Computed values

Compound, Symmetry, Case, Functional, Remark, Result
clean Pt(111), -, "reaction RuCpEt(CO)2 → Ru(C5H5)Et(CO)* + CO* (RuCpEt(CO)2 = dicarbonyl(cyclopentadienyl)(ethyl)ruthenium), 1.07 nm² surface unit cell, gas-phase pressure of 10 Pa", transition-state theory on r2SCAN+rVV10, this method missed its lab check on sticking probabilities; its electronic state is in doubt, log10 of the prefactor of the reaction from the adsorbed state in s⁻¹ (250 °C) 12.8; log10 of the rate constant of the reaction from the adsorbed state in s⁻¹ (250 °C) 9.6
bare Mo(110) vs. a-SiO2 (4.1 OH/nm²), -, "initial uptake of tricarbonyl(trimethylenemethane)ruthenium after the inhibitor pyridine (100 Pa; a layer with a one-molecule gap in each cell wherever it stays), precursor pressure of 10 Pa", transition-state theory on optB88-vdW//r2SCAN+rVV10 (no better than guessing on published processes), "r2SCAN+rVV10 missed its lab check on sticking probabilities; first steps on ideal surfaces, not a film's selectivity; one patch of a glass that a learned potential made; the limits are for a further step that takes 1 s or no time; the reference surface relaxed to a lower form; the slab has a lower form; this approach missed its lab check on selectivity; uptake on Mo(110) is rough", lower limit of log10 of the uptake rate on Mo(110) over that on SiO2 (250 °C) -6.0; lower limit of log10 of the uptake rate on Mo(110) over that on SiO2 (350 °C) -5.3; upper limit of log10 of the uptake rate on Mo(110) over that on SiO2 (250 °C) -3.8; upper limit of log10 of the uptake rate on Mo(110) over that on SiO2 (350 °C) -1.3
dissociation of adsorbed cyclo[CH(SiI)CHCHCHCH] into adsorbed Cp and adsorbed SiI on Si-terminated C54-TiSi2(111), -, -, harmonic transition-state theory on optB88-vdW//rev-vdW-DF2, the same calculation in rev-vdW-DF2 missed its lab check on barriers; the surface itself rearranges, "log10 of the backward rate constant in s⁻¹ (300 °C, per site at unit coverages) 6.6"
gaseous InMe2Cl, -, -, PBE0-D3(BJ), -, dipole moment 3.81 D; HOMO energy -7.59 eV; calculated HOMO-LUMO gap 6.36 eV; zero-point energy 189.0 kJ/mol; standard entropy at 298 K 370 J/(mol K); harmonic wavenumber of the strongest infrared band 755 cm-1
the gas-phase dissociative electron attachment e⁻ + LaHCl2 → LaCl2⁻ + H, -, -, CCSD(T)//ωB97X-D3(BJ), not checked against measurements, thermochemical threshold energy at 0 K 1.45 eV
two-atom system of uncharged Ne and Te in free space, -, "zero of energy at infinitely separated atoms, lowest electronic state obtained", scalar-relativistic Hartree-Fock, not checked against measurements, interaction energy (1.8 Å apart) 4.363 eV; interaction energy (2 Å apart) 2.790 eV; interaction energy (2.2 Å apart) 1.557 eV; interaction energy (2.4 Å apart) 0.861 eV; interaction energy (2.6 Å apart) 0.471 eV; interaction energy (2.8 Å apart) 0.255 eV
cubic SrTiO3, Pm-3m, interstitial N, G0W0 from r2SCAN + r2SCAN relaxation energies, a lower state may be missing; the host's gap is unsure; not converged with the cell's size; not checked against measurements, transition level above valence band (+3/+2) 0.85 eV; transition level above valence band (0/-1) 2.16 eV
gas-phase oxidative addition Rh(C2H4)2(acac) + NH3 → RhH(C2H4)2(acac)(NH2), -, acac: acetylacetonate, ωB97X-D3(BJ), -, "N-H distance (broken bond, in the product) 2.50 Å; N-H Mayer bond order (broken bond, in the product) 0.00; Rh-N distance (new bond in the product) 2.00 Å; Rh-N Mayer bond order (new bond in the product) 0.99; Rh-H distance (new bond in the product) 1.55 Å; Rh-H Mayer bond order (new bond in the product) 0.73"